[r2SCAN+rVV10] p(2×1)-O/Mo(110) (0.5 ML, threefold hollow), surface O atom (bonded to 3 Mo, and to Si of the adsorbate; 0.1 Å above the adsorbate-free surface's top heavy atom) beside intact adsorbed SiMe2(NMe2)2, surface coverage 0.89 nm⁻²: d_min(O–Mo) = 2.07 Å, largest bond length d(O–Mo) = 2.13 Å, interatomic distance of the O-Si bond (substrate to adsorbate) = 1.91 Å